1. interstitial H in amorphous In2O3, 180-atom sample no. 3: HISS (remark: a learned potential made the glass; the activation energy is too high, to judge by measurements; the highest saddle's energy is only estimated) long-range migration barrier from the deepest site (charge +1) 1.51 eV
2. SiF2* → SiF* + F* on the Ni/Si-terminated NiSi(010) surface (lattice parameters b < a < c): r²SCAN+rVV10//rev-vdW-DF2 (remark: not checked against measurements) reaction energy (each species adsorbed separately) -0.42 eV
3. amorphous HfO2 with 6.7 OH/nm², reaction Hf(NMe2)4 → HfC8H24N4(H)* (in which the surface's O-H bond parts, with what it took from the surface in brackets; Hf(NMe2)4 = tetrakis(dimethylamido)hafnium) at a full inhibitor layer of ethanol (bound by EtOH + OH* → C2H5O* + H2O; 5.9 per nm²), lateral cell area: 1.19 nm²: HSE06-D3(BJ)//r²SCAN+rVV10 (remark: not checked against measurements; a product has no bond to the surface, and might desorb; one patch of a glass that a learned potential made) reaction energy (from the separated reactants to the adsorbed products) 0.98 eV
4. GaN in the flat-layer P6_3/mmc-type hexagonal structure (planarity imposed), 33.3% of cation sites occupied by In, Ga32In16N48 SQS supercell, one configuration, coherent with wurtzite (0001) at +3% biaxial strain: r²SCAN+rVV10 (remark: not checked against measurements) energy relative to the wurtzite film 379.2 meV per formula unit
5. Al3Sc (scandium trialuminide) (#221), iridium diffusion by exchange with a vacancy, replacing aluminum, with an aluminum-site vacancy as its partner: r²SCAN Bader charge of Ir (in the lowest state) -3.51 e, magnetic moment of Ir (in the lowest state) 0.0 μB, relaxation volume (in the lowest state) -5.0 Å³, shortest Ir-Al distance (in the lowest state) 2.73 Å, shortest Ir-Sc distance (in the lowest state) 2.87 Å
6. β-Si3N4(0001) with 6.0 OH and 6.0 NH per nm², reaction O-H* + MoCl5 → O-MoCl4* + HCl, 1.50 nm² cell: rev-vdW-DF2//r²SCAN+rVV10 (remark: r2SCAN+rVV10 missed its lab check on barriers; a higher saddle may lie on the way; the slab has a lower form) transition-state energy (relative to the separated reactants) 0.22 eV
7. hydroxylated m-ZrO2(-111) surface (4.5 bridging OH/nm²), bis(ethylcyclopentadienyl)ruthenium adsorbed on a full inhibitor layer of aniline (bound by aniline + OH* → C6H6N* + H2O; 2.3 per nm²), supercell area 1.33 nm², p_gas = 10 Pa: transition-state theory on rev-vdW-DF2//r²SCAN+rVV10 (remark: not checked against measurements; with estimated vibrations) log10 of the equilibrium fractional coverage by the intact molecule, ignoring reactions (250 °C) -6.9
8. first transition state in the aqueous cleavage of the Si-N bond of Si(NH2)3-NHSi(OH)3 (a cluster model of silicon nitride) by HF with H3O⁺, 3 further explicit waters, etchant at 1 mol/L, its parts already together, associative path; at this point: Si-F forms: B3LYP-D4/C-PCM Si-N distance (bond to the leaving group) 1.682 Å, magnitude of the imaginary frequency 72 cm-1, Si-F distance (forming bond) 2.637 Å, angle between the forming bond and the bond to the leaving group 86 degrees
9. Ca + Mo system (two neutral atoms in free space), in the lowest electronic state located: scalar-relativistic r²SCAN energy of the next electron configuration found above the lowest (0.3 Å apart) 0.58 eV, energy of the next electron configuration found above the lowest (0.35 Å apart) 0.67 eV, energy of the next electron configuration found above the lowest (0.4 Å apart) 0.63 eV, energy of the next electron configuration found above the lowest (0.45 Å apart) 0.14 eV, energy of the next electron configuration found above the lowest (1 Å apart) 0.29 eV, energy of the next electron configuration found above the lowest (1.1 Å apart) 0.44 eV
10. reaction CO* → C* + O* on Si-terminated NiSi2(111): rev-vdW-DF2 (remark: this method missed its lab check) activation barrier from the adsorbed reactant 1.52 eV, energy of the transition state relative to the gas-phase reactant 1.26 eV
11. diamond-cubic Ge (Fd-3m), interstitial Cu, charge +1, no free-carrier scattering: HSE06 (partly with r²SCAN force constants) + T-matrix and Boltzmann transport (remark: the same calculation in r2SCAN missed its lab check on dopants that give free carriers; rough, as an atom is too loosely held to be harmonic; rough, as it relaxed to another structure than r2SCAN's; that move may be an artifact of one k-point) lattice thermal conductivity at 300 K (1e17 defects/cm³) 66.3 W/(m K), lattice thermal conductivity at 300 K (1e18 defects/cm³) 64.9 W/(m K), lattice thermal conductivity at 300 K (1e19 defects/cm³) 57.2 W/(m K), lattice thermal conductivity at 300 K (1e20 defects/cm³) 38.2 W/(m K), lattice thermal conductivity at 300 K (1e21 defects/cm³) 17.6 W/(m K)
12. reaction 3 MoH2Cp2(g) + 1/3 Si3H8(g) → Mo3Si(s) + 6 CpH(g) + 4/3 H2(g): RPBE//rev-vdW-DF2 (remark: this method missed its lab check, putting depositions too far uphill) electronic reaction energy -1.67 eV, reaction free energy with each gas at 1 bar (200 °C) -4.53 eV, reaction free energy with each gas at 1 bar (300 °C) -5.15 eV, reaction free energy with each gas at 1 bar (400 °C) -5.76 eV
13. OsSi (Pm-3m), randomly placed Si vacancies, 6.1 per 100 lattice sites, or 12% of the Si sites: PBEsol typical distance from Si to the nearest Si 2.89 Å, typical distance from Si to the nearest Os 2.46 Å, typical distance from Os to the nearest Os 2.88 Å
14. CaHg2 (#191), crystal structure from r2SCAN: r²SCAN + spin-orbit coupling + Boltzmann transport with a constant relaxation time (remark: the same calculation in r2SCAN missed its lab check on Hall coefficients for a constant mean free path) ordinary weak-field Hall coefficient at 295 K (negative if electron-like) (field along a) 1.53 ×10⁻¹⁰ m³/C, ordinary weak-field Hall coefficient at 295 K (negative if electron-like) (field along c) 13.6 ×10⁻¹⁰ m³/C, ordinary weak-field Hall coefficient at 295 K (negative if electron-like) (averaged over directions) 5.56 ×10⁻¹⁰ m³/C
15. ligand redistribution SnCl4(g) + AlI3(g) → SnCl3I(g) + AlClI2(g): ωB97X-D3(BJ) Sn-Cl distance (reacting bond in the first reactant) 2.28 Å, Sn-Cl Mayer bond order (reacting bond in the first reactant) 1.04, Hirshfeld charge on the Sn in the first reactant 0.56 e, Al-I distance (reacting bond in the second reactant) 2.43 Å, Al-I Mayer bond order (reacting bond in the second reactant) 1.29, Hirshfeld charge on the Al in the second reactant 0.35 e
16. α-cristobalite SiO2(101) slab terminated by 4.9 single Si–OH groups per nm² of surface, etch step (*O)3Si(NH2) + HF(g) + H2O(g) → (*O)3SiF + H2O(g) + NH3(g) (HF replacing NH2, with H2O as the proton's relay), periodic slab with a lateral area of 1.63 nm²: transition-state theory on HSE06-D3(BJ)//r²SCAN+rVV10 with a ωB97M-V cluster correction (remark: r2SCAN+rVV10 missed its lab check on barriers; the products lie above the transition state) log10 of the rate constant of crossing the barrier in s⁻¹ (from the adsorbed state, 25 °C) 1.6, log10 of the rate constant of crossing the barrier in s⁻¹ (from the adsorbed state, 250 °C) 5.7, log10 of the rate constant of crossing the barrier in s⁻¹ (from the adsorbed state, 600 °C) 7.8
17. wurtzite Al0.67Sc0.33N doped with 33.3% Ga on the cation sites, unstressed single-domain crystal, disorder represented by a single Sc16Al16Ga16N48 quasirandom cell: HSE06 (remark: not checked against measurements) piezoelectric constant e33 2.03 C/m², piezoelectric constant e31 -0.62 C/m², piezoelectric constant e15 -0.25 C/m², piezoelectric constant e31,f of a clamped film -1.76 C/m²
18. a free-standing (100) film of 8 cation layers cut from tetragonal (P42/nmc) Hf0.5Zr0.5O2, indexed on a 3.6 × 3.6 × 5.2 Å cell, Hf and Zr in alternate planes, with 3 × (O replaced by 2 F) on each face per 37 Å² cell: r²SCAN+rVV10 (remark: not checked against measurements; it may have no barrier to the lower form; only metastable) mean bond length of F bound to 1 cation (at the face with the higher vacuum level) 1.89 Å, mean Bader charge of F bound to 1 cation (at the face with the higher vacuum level) -0.66 e, mean bond length of F bound to 3 cations (at the face with the higher vacuum level) 2.29 Å, mean Bader charge of F bound to 3 cations (at the face with the higher vacuum level) -0.78 e, mean bond length of O bound to 3 cations (at the face with the higher vacuum level) 2.07 Å, mean Bader charge of O bound to 3 cations (at the face with the higher vacuum level) -1.27 e
19. h-boron nitride (#194), vacancy–hydrogen complex (Va_B–H_i), at the measured lattice, charge 0, spin 1, about C2v symmetry, nucleus: N with 3 B at 1.44 to 1.45 Å, 2.36 Å from the atom with the most spin, mean of 2 alike, the higher in isotropic coupling's size of 2 such: r²SCAN on HSE06 geometries (remark: the sign means little, as η is near 1) quadrupole coupling eQVzz/h of ¹⁴N 0.38 MHz
20. Cu_i in amorphous Al2SiO5, q = 0, mean over supercells: DD-PBE0 on r²SCAN geometries (remark: not checked against measurements; a learned potential made the glass; charge or spin leaves the guest in some cells; an electronic state is unsure) barrier to migrate 10 Å from its lowest site 1.58 eV
21. Σ19 (116)[1-10] STGB in CsCl-type NiAl: r²SCAN (remark: not checked against measurements) grain boundary energy 1.152 J/m², excess volume per area 0.29 Å
22. amorphous InGaZnO4 cooled from the melt at 270 K/ps, O atom (of a hydroxyl; neighbours In at 2.18 Å (which has 6 O), In at 2.23 Å (6 O); H at 0.992 Å; 0.99 Å from the defect) at interstitial H (charge -1; as a hydroxyl; nearest metals Zn at 2.6 Å, In at 2.6 Å, In at 2.7 Å, Ga at 3.0 Å and In at 3.4 Å): HSE06 on r²SCAN geometries (remark: such values missed their lab check; a learned potential made the glass; metals trap two of the electrons, and in HSE06 such forms are almost never as stable as charge +1) quadrupole coupling C_Q of ¹⁷O 6.89 MHz, field-gradient asymmetry η 0.35
23. gas-phase oxidative-addition pathway from Ru(C6H6) + SiH4 to RuH(C6H6)(SiH3): CCSD(T)//ωB97X-D3(BJ) (ωB97X-V for some structures) (remark: the same calculation in ωB97M-V missed its lab check on transition metals' reaction enthalpies) reaction enthalpy at 298 K -183.9 kJ/mol
24. GaEt3 adsorbed on bare Si(100), with buckled dimers (p(2×2)), coverage 0.85 per nm², reacted: split into GaC4H10 (on Si) and C2H5 (on Si), 1 Ga-C bond opened: HSE06-D3//r²SCAN+rVV10 (remark: the same calculation in r2SCAN+rVV10 missed its lab check; other products may be lower) reactive adsorption energy from the gas (negative if exothermic) -3.33 eV